DFT results

- P63/mmc Sc2O2S(0001) on P-3m1 Mg3Nb6O11(0001): r²SCAN+rVV10 with HSE06 band edges valence offset (film less substrate) -2.60 eV, conduction offset (film less substrate) -0.539 eV
- rhombohedral InSe(0001)/cubic GaAs(111)A heterostructure, lattice match 2: r²SCAN+rVV10 with HSE06 band edges valence offset (film less substrate) -1.33 eV, conduction offset (film less substrate) -1.51 eV
- F-43m InAs(110) on P2/c ScNbO4(110), fit 2: r²SCAN+rVV10 with HSE06 band edges valence offset (film less substrate) 3.23 eV, conduction offset (film less substrate) -1.62 eV
- cubic LiBr(100)/cubic MgAl₂O₄(110) heterostructure: r²SCAN+rVV10 with HSE06 band edges valence offset (film less substrate) 1.01 eV, conduction offset (film less substrate) -0.128 eV